compound  functional  remark  log10 of an upper bound on the high-pressure rate constant in s⁻¹ (200 °C)  log10 of an upper bound on the high-pressure rate constant in s⁻¹ (300 °C)  log10 of an upper bound on the high-pressure rate constant in s⁻¹ (400 °C)
gas-phase reaction HfCl3Br → HfCl2Br + Cl  a collision-limit estimate on CCSD(T)//PBE0-D3(BJ)  not checked against measurements  -38.0  -28.4  -21.6
the gas-phase reaction InCl2(NiPr2) → InCl2 + NiPr2  a collision-limit estimate on ωB97M-V//PBE0-D3(BJ)  not checked against measurements  -6.5  -1.9  1.3